{"compound": "PbCPH6Cl3", "space_group": "Pm", "method": "r2SCAN+rVV10", "remark": "without LO-TO splitting", "top zone-centre optical mode [1/cm]": 3145}
{"compound": "CoGa2S4", "space_group": "I-4", "method": "r2SCAN", "average on-site IFC (Co) [N/m]": 146, "average on-site IFC (Ga) [N/m]": 181, "average on-site IFC (S) [N/m]": 155}
{"compound": "K2Al2Si3O10", "space_group": "Fdd2", "method": "r2SCAN", "stiffness matrix element C11 [GPa]": 44.8, "stiffness matrix element C12 [GPa]": 31.9, "stiffness matrix element C13 [GPa]": 15.1, "stiffness matrix element C22 [GPa]": 56.4, "stiffness matrix element C23 [GPa]": 6.2, "stiffness matrix element C33 [GPa]": 78.0}
{"compound": "Sr4N2S", "space_group": "Cmcm", "method": "r2SCAN+SOC", "remark": "The undoped crystal's own electrons and holes change the coefficient by 10 μV/K or more up to 10¹⁹ per cm³ at 900 K, and the second set's often at heavier doping and lower temperature too. Those values, of which some even have their sign reversed, hang on the gap, and on giving electrons and holes the same relaxation time. r2SCAN usually makes a gap too narrow. HSE06 gives these bands a gap of 1.32 eV", "thermopower S (undoped, T = 600 K) [μV/K]": -495, "thermopower S (undoped, T = 900 K) [μV/K]": -390}
{"compound": "CuGePS", "space_group": "R3m", "method": "r2SCAN+SOC", "remark": "The undoped crystal's own electrons and holes change the coefficient by 10 μV/K or more up to 10¹⁹ per cm³ at 300 K, up to 10²⁰ at 600 K and up to 10²⁰ at 900 K, and the second set's often at heavier doping and lower temperature too. Those values, of which some even have their sign reversed, hang on the gap, and on giving electrons and holes the same relaxation time. r2SCAN usually makes a gap too narrow. HSE06 gives these bands a gap of 0.63 eV", "intrinsic Seebeck coefficient along the a axis at 300 K [μV/K]": -69, "intrinsic Seebeck coefficient along the a axis at 600 K [μV/K]": -74, "intrinsic Seebeck coefficient along the a axis at 900 K [μV/K]": -84, "intrinsic Seebeck coefficient along the c axis at 300 K [μV/K]": -123, "intrinsic Seebeck coefficient along the c axis at 600 K [μV/K]": -99, "intrinsic Seebeck coefficient along the c axis at 900 K [μV/K]": -85}
{"compound": "Cu2Ga2SeS3", "space_group": "C2", "method": "r2SCAN", "Cu-projected mean phonon frequency [1/cm]": 118, "Ga-projected mean phonon frequency [1/cm]": 179, "Se-projected mean phonon frequency [1/cm]": 170, "S-projected mean phonon frequency [1/cm]": 281}
{"compound": "BaCuSi2O6", "space_group": "I4/mmm", "method": "r2SCAN and HSE06", "remark": "has imaginary modes", "frequency of the highest polar LO mode [1/cm]": 1165}
{"compound": "TiGeSb", "space_group": "P4/nmm", "method": "r2SCAN", "root-mean-square displacement of titanium along the c axis at 298 K [Å]": 0.062, "rms vibrational amplitude of titanium in a direction perpendicular to c at 298 K [Å]": 0.067, "root-mean-square displacement of germanium along the c axis at 298 K [Å]": 0.073, "rms vibrational amplitude of germanium in a direction perpendicular to c at 298 K [Å]": 0.071, "root-mean-square displacement of antimony along the c axis at 298 K [Å]": 0.080, "rms vibrational amplitude of antimony in a direction perpendicular to c at 298 K [Å]": 0.069}